Simulation summary

Crystal & Functional & O-Si separation at the saddle point for the dissociating bond [Å] & Magnitude of the TS imaginary frequency with the slab atoms held fixed [cm-1] & Transition-state net Bader charge of the adsorbate [e] & E_ZPE(TS) − E_ZPE(IS) [eV] \\
\hline
the reaction SiClOCH3* → CH3O* + SiCl* on Si-terminated HfSi(210) (axes b < c < a) & rev-vdW-DF2 & 2.53 & 130 & -0.77 & -0.02 \\